Computed values

Sn(SCN)F in Pnma, (001)-oriented surface, top layer S, then SnC, from the bulk band edges | HSE06 | CBM depth below vacuum 2.65 eV
ZnFeF4 in Cmmm, (110) surface, ending in F over Zn, from the bulk band edges | r2SCAN+U | CBM depth below vacuum 4.03 eV
In2AsP in I-42d, (101)-oriented surface, top layer half a layer of As, then In, from the bulk band edges | HSE06 | CBM depth below vacuum 4.02 eV
Ca3InN3 in Cmcm, (001) surface, ending in Ca3InN3 over Ca3InN3, from the bulk band edges | HSE06 | CBM depth below vacuum 2.95 eV
Zn4P6N12S in I-43m, (211)-oriented surface, top layer half a layer of N, then 2 P, from the bulk band edges | HSE06 | CBM depth below vacuum 1.70 eV
Sr8N4S in F-43m, (311)-oriented surface, top layer half a layer of Sr, then Sr and Sr, from the bulk band edges | r2SCAN+rVV10 | CBM depth below vacuum 1.57 eV
SrGaH5 in Pnma, (101)-oriented surface, top layer half a layer of H, then 2 H, GaH, half a layer of H and Ga, from the bulk band edges | r²SCAN | CBM depth below vacuum 2.04 eV
Sr2YbTaO6 in P2_1/c, (010)-oriented surface, top layer O, then O and SrO, from the bulk band edges | r²SCAN | CBM depth below vacuum 4.77 eV
Ge3Si in P-4m2, (101)-oriented surface, top layer half a layer of Ge, then GeSi, from the bulk band edges | HSE06 | CBM depth below vacuum 4.05 eV
dipotassium sodium citrate in P-1, (010)-oriented surface, top layer K, then 2 O, from the bulk band edges | HSE06 | CBM depth below vacuum -0.51 eV
Ag2CdSnSe3S in Cm, (111)-oriented surface, top layer Ag, then Se, from the bulk band edges | r2SCAN+rVV10 | CBM depth below vacuum 5.29 eV
Ag3MgF6 in P2_1/c, (001)-oriented surface, top layer 2 F, then AgMg, from the bulk band edges | HSE06 | CBM depth below vacuum 5.65 eV